Calculated properties

1. β-Si3N4(0001) with 6.0 NH2 and 6.0 NH per nm², band of the bend of NH bonded to two Si (the 2nd highest in wavenumber of 4 such; one mode per cell) at the reacting site after the step N-HfCl3* + NH3 → N-HfCl2(NH2)* + HCl (earlier: HfCl4 binds at N-H and loses Cl as HCl), 1.5 nm² cell: PBEsol (remark: not checked against measurements; the product may have lower forms; rough, from few k-points) infrared intensity (per cell, summed over both in-plane directions) 280 km/mol
2. α-quartz SiO2(10-10) with 7.6 vicinal silanols per nm², band of the bend of OH bonded to Si (mixed with the motion of the slab's own bonds; 10 modes per cell), supercell cross-section 1.3 nm²: r2SCAN+rVV10 (remark: not checked against measurements) infrared intensity (per cell, field normal to the surface) 490 km/mol
3. H-terminated Si(110) (apart from the reaction site), band of the Ge-H stretch of GeH3 bonded to Si (mixed with the Si-H stretch of SiH bonded to three Si; one mode per cell) at the reacting site before the step GeH3* → GeH* + H2(g) (at two bonded surface atoms (Si-GeH3 and Si-H)), supercell cross-section 1.3 nm²: PBEsol (remark: not checked against measurements; rough, from few k-points) infrared intensity (per cell, summed over both in-plane directions) 55 km/mol
4. (-111) facet of monoclinic HfO2 hydroxylated to 2.3 terminal and 2.3 bridging OH sites per nm², band of the bend of OH bonded to two Hf (the higher in wavenumber of 2 such; one mode per cell) at the reacting site before the step O-H* + SiMe3Cl → O-SiMe3* + HCl, supercell cross-section 1.3 nm²: PBEsol (remark: not checked against measurements; rough, from few k-points) infrared intensity (per cell, summed over both in-plane directions) 120 km/mol
5. germanium (100)-(2×1) surface with one OH group and one hydrogen atom per dimer and the groups lined up on one side of the row, band of the antisymmetric N-C stretch of CH3 bonded to N (mixed with the skeletal bend at Hf bonded to three N and O; 3 modes per cell) at the reacting site after the step O-H* + Hf(NMe2)4 → O-Hf(NMe2)3* + HNMe2, supercell cross-section 1.3 nm²: r2SCAN+rVV10 (remark: not checked against measurements; this method's intensities are noisy on Si and Ge, and weak ones by twofold or more; the product may have lower forms) infrared intensity (per cell, field normal to the surface) 69 km/mol
6. bare (0001)-oriented Ru, band of the antisymmetric C-H stretch of CH2 bonded to C and S (mixed with the antisymmetric C-H stretch of CH3 bonded to C; one mode per cell) at the reacting site after the step EtSH → SEt* + H* (EtSH dissociates at a bond to H), supercell cross-section 1.0 nm²: rev-vdW-DF2 (remark: not checked against measurements; the product may have lower forms) infrared intensity (per cell, field normal to the surface) 0.0 km/mol
7. hydroxylated α-Al2O3(0001), with 15.3 bridging OH per nm², band of the O-H stretch of OH bonded to two Al (the lower in wavenumber of 2 such; 2 modes per cell) at the reacting site before the step O-H* + HfCl4 → O-HfCl3* + HCl, 1.4 nm² cell: rev-vdW-DF2 (remark: not checked against measurements) infrared intensity (per cell, field normal to the surface) 13 km/mol
8. AlN(0001) with 0.75 ML NH2 and 0.25 ML NH3 on the top-layer Al atoms, band of the Al-N stretch of NH2 bonded to Al (mixed with the motion of the slab's own bonds; wag of NH2 bonded to Al; the lower in wavenumber of 2 such; 11 modes per cell), supercell cross-section 1.0 nm²: r2SCAN+rVV10 (remark: not checked against measurements; the slab has an unscreened polarization field) infrared intensity (per cell, field normal to the surface) 29 km/mol